Mg4 S2 Se1 Te1 [I-42m] / PBEsol / volume: 25.8 Å³/atom
Cd1 Cu2 S2 Se2 Si1 [Fmm2], at 0.5 GPa / LDA / volume: 19.5 Å³/atom